First-principles data

Q: What does r²SCAN give for tetragonal moly disilicide (I4/mmm, #139) (C11b-type structure, compressive loading in the [100] direction, uniaxial stress state) (remark: past the first instability in r2SCAN)?
A: The volumetric strain (expansion positive) under 17% compressive strain is -0.6 % and the volumetric strain (expansion positive) under 18% compressive strain is -0.2 %.

Q: What does r²SCAN give for an ordered alloy formed by replacing 1 out of every 4 As atoms with Sb in gallium monoarsenide (F-43m, #216) (neutral Ga4As3Sb supercell, space group P-43m, (111)[11-2] shear, all other stress components relaxed)?
A: The shear-induced dilatation at 1.4% shear strain is 0.0 %, the shear-induced dilatation at 3.5% shear strain is -0.1 %, the shear-induced dilatation at 7% shear strain is -0.1 %, the shear-induced dilatation at 10.5% shear strain is -0.2 %, the shear-induced dilatation at 14% shear strain is -0.3 % and the shear-induced dilatation at 17.5% shear strain is -0.5 %.

Q: What does r²SCAN give for Si (Fd-3m) (in uniaxial strain normal to (100), lateral lattice held)?
A: The dilatation at 36% applied strain in tension is 36.0 %.

Q: What does r²SCAN give for hexagonal aluminium nitride (P6_3mc, #186) (wurtzite, [0001] tension at a fixed hydrostatic pressure of 8 GPa, other stress components relaxed, stress and strain relative to the hydrostatic state)?
A: The dilatation at 15% applied strain in tension is 11.0 %, the dilatation at 17.5% applied strain in tension is 13.5 %, the dilatation at 20% applied strain in tension is 16.1 % and the dilatation at 22.5% applied strain in tension is 19.2 %.